DFT results

r2SCAN predicts that Cd$_4$Au (I4/m, No. 87) (cell parameters taken from AuAg$_4$) has a density of states N(E) averaged over approximately E$_F$ ± 0.2 eV of 0.261 states/eV per atom.
LDA gives Mn2CrSe6 (C2/m) a density of states N(E) averaged over approximately E$_F$ ± 0.2 eV of 0.465 states/eV per atom, a spin polarisation in the vicinity of the Fermi level of 21.05 % and a largest single-site spin moment (m$_{max}$) of 2.870 Bohr magnetons.
PBEsol+SOC gives IrMn7 (Fm-3m) (remark: doubtful) a density of states N(E) averaged over approximately E$_F$ ± 0.2 eV of 1.544 states/eV per atom, a largest single-site spin moment (m$_{max}$) of 0.122 Bohr magnetons and a magnitude of the largest atomic orbital magnetic moment of 0.004 Bohr magnetons.
PBEsol predicts that Mn3Pt2Fe3 (R-3m) (remark: not the ground state) has a density of states N(E) averaged over approximately E$_F$ ± 0.2 eV of 1.056 states/eV per atom, a spin polarisation in the vicinity of the Fermi level of 6.94 % and a largest single-site spin moment (m$_{max}$) of 3.098 Bohr magnetons.